Simulation summary

crystal	symmetry	theory	result
LaZrSbO6	P312	DFT (r2SCAN)	average phonon frequency of the La atoms 116 cm^-1; average phonon frequency of the Zr atoms 222 cm^-1; average phonon frequency of the Sb atoms 236 cm^-1; average phonon frequency of the O atoms 426 cm^-1
As2Te5	C2/m	r2SCAN+rVV10	average phonon frequency of the As atoms 136 cm^-1; average phonon frequency of the Te atoms 89 cm^-1